Computed values

With ωB97M-V//ωB97X-D3(BJ), we obtain for the gas-phase dissociative ionization e⁻ + AlCl2(NH2) → AlCl2 + NH2⁺ + 2 e⁻ (remark: not checked against measurements) a thermochemical threshold energy at 0 K of 15.75 eV.

Calculations on gaseous TaF4(OtBu) (name: (tert-butoxo)tetrafluorotantalum) with ωB97X-D3(BJ) yield a largest F-Ta-O angle of 113 degrees.

With PBEsol on HSE06 geometries, we obtain for a hydrogen interstitial neighboring an iron interstitial in Si (charge +1, spin 1, about Cs symmetry, nucleus: Si with 1 H at 1.72 Å, 1 Fe at 2.30 Å and 4 Si at 2.35 to 2.55 Å, 2.3 Å from the atom with the most spin) (remark: the isotropic part lacks core polarization) an isotropic ²⁹Si hyperfine coupling a of 17.3 MHz and an axial ²⁹Si hyperfine coupling b (A∥ = a + 2b) of -2.42 MHz.

Calculations on an ordered monolayer of the thiol C4H10S (R-SH → RS* + H*, R = butyl, H* on a surface anion) on anatase-type TiO2 with a clean exposed (101) plane with r²SCAN+rVV10 on rev-vdW-DF2 geometries (remark: not checked against measurements; a small difference, which magnifies errors; at one density or more, protons moved, so the layer isn't quite the equation's product) yield a reaction energy per added molecule (on going from 2.58 to 3.45 per nm², negative if favourable) of -0.9 eV and a reaction energy per added molecule (on going from 3.45 to 5.17 per nm², negative if favourable) of -1.1 eV.

Calculations on H2 adsorbed on amorphous SiO2 with 4.1 Si-CH3 per nm² (coverage 0.69 per nm², intact) with rev-vdW-DF2//r²SCAN+rVV10 (remark: not checked against measurements; one small patch, and a learned potential made the glass) yield an adsorption energy (negative if bound) of -0.10 eV.

With optB88-vdW//rev-vdW-DF2, we obtain for the H2O* + Cl* → HCl* + OH* step on the (0001) surface of Ru (remark: the same calculation in rev-vdW-DF2 missed its lab check; only an estimate, as no saddle converged; the top lies below the separated reactants or products) an activation barrier from the separately adsorbed reactants of 1.42 eV.

With DD-RSH-CAM, we obtain for W on Si's site in Si2ON2 (Cmc21) a zero phonon line (electron capture at charge +1) of 4.36 eV, a relaxation energy (electron capture at charge +1) of 0.97 eV, a mean phonon energy (electron capture at charge +1) of 115 meV, a lower bound on the Huang Rhys factor (electron capture at charge +1) of 8.5, a classical barrier to nonradiative capture (electron capture at charge +1) of 2.94 eV and an emission peak if radiative (electron capture at charge +1) of 3.39 eV.

With LAK on r²SCAN geometries, we obtain for a Ga atom (bonded to 4 O at 1.80 to 1.95 Å) in low-density a-InGaZnO4 (ρ = 5.24 g/cm³) (pristine structure from quench run 5) (remark: such values missed their lab check; a learned potential made the glass) a quadrupole coupling C_Q of ⁷¹Ga of 24.4 MHz.

With harmonic transition-state theory on RPBE//rev-vdW-DF2, we obtain for Cl loss from SiCl4* to give SiCl3* and Cl* on the Si-terminated (111) facet of C54-type TiSi2 already carrying 8.8 Si adatoms per nm² (slab cell with a surface area of 1.36 nm²) (remark: DFT didn't follow the whole path; the reactant is unbound in this method, so this means little) a log10 of the forward rate constant in s⁻¹ (200 °C) of 1.6, a log10 of the forward rate constant in s⁻¹ (300 °C) of 3.4 and a log10 of the forward rate constant in s⁻¹ (400 °C) of 4.7.

Calculations on phosphorus incorporated on the nitrogen sublattice in AlN (charge +3, spin 1/2, about C1 symmetry, nucleus: Al with 3 N at 1.83 to 1.85 Å and 1 P at 2.51 Å, 2.51 Å from the atom with the most spin) with r²SCAN on HSE06 geometries (remark: a lower, rearranged state exists) yield a quadrupole coupling eQVzz/h of ²⁷Al of 20.3 MHz and a net spin on the atom (in its Voronoi cell) of 0.057 electrons.

Calculations on interstitial oxygen in bixbyite In2O3 (charge +1, spin 1/2, about C1 symmetry, nucleus: In with 6 O at 2.13 to 2.25 Å, 4.85 Å from the atom with the most spin) with PBEsol on HSE06 geometries yield a quadrupole coupling eQVzz/h of ¹¹⁵In of -74.4 MHz and a net spin on the atom (in its Voronoi cell) of 0.001 electrons.

Calculations on gaseous BMe2F (name: fluorodimethylborane) with CCSD(T)//ωB97X-D3(BJ) yield a vertical ionization energy of 11.40 eV and an adiabatic ionization energy of 10.52 eV.